Formula, Symmetry, Method, Plasma frequency [eV], Rms Fermi velocity [×10⁵ m/s], Resistivity times mean free path [×10⁻¹⁶ Ω m²]
Ni3CrSe4, P-43m, DFT (r2SCAN), 1.59, 1.62, 34.7